First-principles data

An atomically thin sheet of WS2 was studied in HSE06@PBE, where its calculated minimum direct band gap equals 2.336 eV.

Within PBE+D3(BJ), tetragonal MgCu2Se2 (space group P-4m2) (+1% uniaxial strain along [100], other dimensions held) is found to have a total energy per atom referenced to zero strain of 0.708 meV/atom and a longitudinal stress in uniaxial tension (+) or compression (−) of 1.113 GPa.